Calculated properties

Calculations on aluminum-site vanadium in rhombohedral perovskite LaAlO3 (net spin moment: 0 μB for charge +2, 1 μB for charge +1) with DD-r2SCAN yield a (2+/1+) thermodynamic transition level above the valence band edge of 1.83 eV and a (2+/1+) thermodynamic transition level below the conduction band edge of 4.42 eV. Calculations on boron-site lithium in zincblende BP with DFT-HSE06 yield a (1+/0) thermodynamic transition level above the valence band edge of 0.32 eV, a (1+/0) thermodynamic transition level below the conduction band edge of 1.64 eV, a (0/1-) thermodynamic transition level above the valence band edge of 0.56 eV, a (0/1-) thermodynamic transition level below the conduction band edge of 1.40 eV, a (1-/2-) thermodynamic transition level above the valence band edge of 1.16 eV and a (1-/2-) thermodynamic transition level below the conduction band edge of 0.80 eV.